According to PBEsol ΔSCF on r2SCAN+rVV10 geometries, a surface Co atom (bonded to 9 Co, and to Cl and Mo of the adsorbate; 0.3 Å above the adsorbate-free surface's top heavy atom) beside the adsorbed product of the step MoO2Cl* → MoO2* + Cl* (earlier: MoO2Cl2 dissociates at its bond to Cl) on clean Co(0001) surface (coverage 1.19 per nm²) (remark: its lab check passed, but had no case like this; the product may have lower forms; about the mean of a spin-split line) has a cobalt 2p3/2 core-electron binding energy shift (ΔCEBE) from the same level in the substrate of -0.20 eV.
According to PBEsol ΔSCF on r2SCAN+rVV10 geometries, a surface Co atom (bonded to 7 Si, and to C of the adsorbate; 0.7 Å below the adsorbate-free surface's top heavy atom) beside intact adsorbed CO2 on adsorbate-free (111) surface of CoSi2 with Si/Co/Si as its top three atomic layers (coverage 0.91 per nm²) (remark: its lab check passed, but had no case like this) has a cobalt 2p3/2 core-electron binding energy shift (ΔCEBE) from the same level in the substrate of 0.32 eV.